Computed values

Be3Al2GeSe4 (C2), (11-2) surface by r²SCAN+rVV10 → surface energy 0.78 J/m²
Ca₁₆Si₁₄BAsN₃₂(021) surface (P2) by r2SCAN meta-GGA (remark: may be polar) → surface energy 1.74 J/m²
BeNi₂Si₂(101̄0) surface (P3̄m1), spin-paired calculation by r2SCAN meta-GGA → surface energy 1.78 J/m²
RePb₂NaO₆(210) surface (Pa3̄) by r2SCAN meta-GGA (remark: perhaps lowered by a distortion) → surface energy 0.42 J/m²
In₆Cu₃TlSiTe₁₃(121) surface (P1) by r²SCAN+rVV10 → surface energy 0.44 J/m²
AcOF (F-43m), (331) surface by r2SCAN meta-GGA → surface energy 0.81 J/m²
UPaCs₂O₆(100) surface (Fm3̄m) by r2SCAN meta-GGA → surface energy 0.74 J/m²
RuTcB₄(012) surface (Pmmn) by r2SCAN meta-GGA → surface energy 3.24 J/m²
AlNaTe₂(110) surface (Ibam) by r²SCAN+rVV10 → surface energy 0.26 J/m²
AlCoCu₂O₄(112̄0) surface (P3̄m1), spin-paired calculation by r2SCAN meta-GGA → surface energy 1.65 J/m²
NiTaHf(111) surface (P4/mbm), spin-paired calculation by r2SCAN meta-GGA → surface energy 2.48 J/m²
GaIn₇Se₈(112̄0) surface (R3m) by r2SCAN meta-GGA → surface energy 0.72 J/m²
Sn₄Au₄Hf₃(101) surface (I4̄2m) by r2SCAN meta-GGA → surface energy 1.33 J/m²
SnNa₃Cl₇(100) surface (Cm) by r²SCAN+rVV10 → surface energy 0.11 J/m²
Ni₂ZrB₂C(112) surface (I4/mmm), spin-paired calculation by r2SCAN meta-GGA → surface energy 1.83 J/m²
ZnMg₂Li₆Si₃Te₁₂(100) surface (I4̄) by r2SCAN meta-GGA → surface energy 0.37 J/m²
LaBi2Te4I (P3m1), (01-13) surface by r²SCAN+rVV10 → surface energy 0.44 J/m²
GaMgLi₂(100) surface (F4̄3m) by DFT (PBEsol) → surface energy 0.93 J/m²
α-Ta₂SrO₆(101) surface by r2SCAN meta-GGA → surface energy 1.09 J/m²
TaHgSr₂O₆(1̄12) surface (P1̄) by r²SCAN+D3 → surface energy 0.98 J/m²
ScLaP₂O₂N₄(110) surface (C2/c) by r2SCAN meta-GGA → surface energy 0.91 J/m²
Bi4Te3S3 (R3m), (0001) surface by r²SCAN+rVV10 → surface energy 0.16 J/m²
HgS(100) surface (C2/c) by r2SCAN meta-GGA → surface energy 0.10 J/m²
Ga₄Zn₂Ir₄OsRuGe₄(102) surface (Pnn2) by r2SCAN meta-GGA (remark: may be polar) → surface energy 1.77 J/m²